Calculated properties

When the reaction SbH2(NiPr2)(g) + e⁻ → SbH(NiPr2)⁺(g) + H(g) + 2e⁻ is calculated with PBE0-D3(BJ)//ωB97X-D3(BJ) (remark: not checked against measurements), the thermochemical threshold at 0 K is 8.96 eV.